First-principles data

Task: estimate the r2SCAN ΔSCF on HSE06 geometries result for a Ge atom (bonded to 1 O at 1.86 Å, 1 F at 2.02 Å and 3 Ge at 2.49 to 2.69 Å; bonded to the added F; 0.2 Å into the Ge from the interface) at a Ge dangling bond (backed by three Ge) with added F (charge 0; 0.1 Å into the amorphous Al2O3 from the interface) in a stack of Al2O3/Ge(001) interface (remark: atoms' shifts narrowly missed their lab check; one small model of the interface; includes a wider rearrangement of the stack).
Answer: core-level Ge 2p binding-energy shift (relative to the same atom without the defect) 1.12 eV

Q: What does PBEsol ΔSCF on r2SCAN geometries give for a complex of a Ge dopant on a Ga site and an In dopant on a Ga site in monoclinic Ga2O3 (charge +1, on the Ga site with 4 O at 1.84 to 1.87 Å and the Ga site with 6 O at 1.94 to 2.07 Å, atom: Ge with 4 O at 1.76 to 1.78 Å, part of the defect) (remark: such values missed their lab check)?
A: The core-level Ge 2p binding-energy shift (relative to Ge on Ga's site at charge +1) is -0.02 eV.

Q: What does HSE06 ΔSCF give for a Ge atom (bonded to 4 O at 1.74 to 1.76 Å; 5.4 Å into the amorphous GeO2 from the interface) in a stack of GeO2 on Ge(001) (remark: atoms' shifts narrowly missed their lab check; one small model of the interface; includes this model's interface dipole)?
A: The core-level Ge 2p binding-energy shift (relative to the mean line inside the Ge) is 2.34 eV.

Q: What does r2SCAN ΔSCF on HSE06 geometries give for a Ge atom (bonded to 2 Ge at 2.46 Å and 1 Si at 2.46 Å; 2.0 Å from the defect's centre; 6.5 Å into the Si0.5Ge0.5 from the interface) at a Ge vacancy (charge -1; spin moment 1 μB; 7.8 Å into the Si0.5Ge0.5 from the interface) in a stack of coherent epitaxial Si0.5Ge0.5 film on Si(001) (remark: atoms' shifts narrowly missed their lab check; one small model of the interface; the mean of any spin-split line)?
A: The core-level Ge 2p binding-energy shift (relative to the same atom without the defect) is -0.77 eV.

Task: estimate the r2SCAN ΔSCF result for a complex of a Ge dopant on an Al site and a Mg dopant on an Al site in wurtzite AlN (space group P63mc) (charge 0, atom: Ge with 4 N at 1.83 to 1.89 Å, part of the defect) (remark: such values missed their lab check).
Answer: core-level Ge 2p binding-energy shift (relative to Ge on Al's site at charge +1) -0.59 eV, initial-state part of the Ge 2p shift (relative to Ge on Al's site at charge +1) -0.60 eV and final-state (screening) part of the Ge 2p shift (relative to Ge on Al's site at charge +1) 0.01 eV

Task: estimate the PBEsol ΔSCF on HSE06 geometries result for a Ge atom (bonded to 2 Si at 2.41 to 2.57 Å and 2 Ge at 2.44 Å; 4.2 Å from the defect's centre; 0.6 Å into the Ge from the interface) at interstitial H (charge -1; 1.9 Å into the Si from the interface) in a stack of pseudomorphic Ge on Si(001) (remark: atoms' shifts narrowly missed their lab check; one small model of the interface).
Answer: core-level Ge 2p binding-energy shift (relative to the same atom without the defect) -0.55 eV, initial-state part of the Ge 2p shift (relative to the same atom without the defect) -0.51 eV and final-state (screening) part of the Ge 2p shift (relative to the same atom without the defect) -0.04 eV